1. orthorhombic Cd2Hg2S3Se in Amm2: Stillinger-Weber (force field) lowest optical phonon at the zone centre (negative if imaginary) 62.32 cm⁻¹
2. NiAs-type titanium monosulfide, -0.8% (10-10) biaxial strain: HISS lowest optical phonon at the zone centre (negative if imaginary) 266.9 cm⁻¹
3. orthorhombic HfZr2O in Cmmm, at the lattice parameters of HfTi2O: DFT-r2SCAN lowest optical phonon at the zone centre (negative if imaginary) 174.1 cm⁻¹, electron-phonon coupling constant λ 0.277, electrons' mean free path at 300 K 11.09 nm
4. cubic barium disilicide in P4332, -1% (111) biaxial strain: MACE-MPA-0 (machine-learned potential) lowest optical phonon at the zone centre (negative if imaginary) 69.00 cm⁻¹
5. rhombohedral Al3NO3 in R-3m: DFT-r2SCAN lowest optical phonon at the zone centre (negative if imaginary) 231.1 cm⁻¹, mean lattice thermal conductivity at 300 K 42.30 W/(m K), lattice thermal conductivity across the c axis at 300 K 40.07 W/(m K), lattice thermal conductivity along the c axis at 300 K 46.78 W/(m K), mean lattice thermal conductivity at 300 K with a single isotope of each element 42.35 W/(m K)
6. corundum-type manganese(III) oxide: DFT-PBEsol (remark: doubtful) lowest optical phonon at the zone centre (negative if imaginary) 250.8 cm⁻¹
7. tetragonal Fr2BaCl4 in I4/mmm: PET-MAD-S 1.6 (machine-learned potential) lowest optical phonon at the zone centre (negative if imaginary) -33.39 cm⁻¹
8. LaInSeS in Pm, on the lattice of LaAlSeS: DFT-HSE06 lowest optical phonon at the zone centre (negative if imaginary) 58.97 cm⁻¹
9. rhombohedral InAl6N7 in R3m, +1% [0001] uniaxial strain: DFT-r2SCAN lowest optical phonon at the zone centre (negative if imaginary) 69.35 cm⁻¹, mean electronic relative permittivity 4.684, long-wavelength refractive index (mean over directions) 2.164
10. trigonal Al3BN2P2 in P3m1: MACE-MPA-0 (machine-learned potential) lowest optical phonon at the zone centre (negative if imaginary) 96.83 cm⁻¹
11. tetragonal AlGa2PAs2 in I-4m2, +2% [100] uniaxial strain: DFT-PBEsol lowest optical phonon at the zone centre (negative if imaginary) 80.13 cm⁻¹
12. monoclinic Pb3Ge2HgTe6 in C2/m: MACE-MPA-0 (machine-learned potential) lowest optical phonon at the zone centre (negative if imaginary) -31.56 cm⁻¹
13. orthorhombic Cd3S2Se in Immm, P = 1.5 GPa: CHGNet 0.3.0 (machine-learned potential) lowest optical phonon at the zone centre (negative if imaginary) -56.67 cm⁻¹
14. tetragonal NaLiCuPS4 in I-4, +1.6% (001) biaxial strain: r²SCAN+D3(BJ) lowest optical phonon at the zone centre (negative if imaginary) 75.66 cm⁻¹, mean electronic relative permittivity 5.189, long-wavelength refractive index (mean over directions) 2.278, birefringence (extraordinary less ordinary index) -0.042
15. tetragonal Fe4Co5 in I4/mmm: EAM (force field) lowest optical phonon at the zone centre (negative if imaginary) 146.2 cm⁻¹
16. monoclinic Cu2Ga2STe3 in C2: DFT-HSE06 lowest optical phonon at the zone centre (negative if imaginary) 61.25 cm⁻¹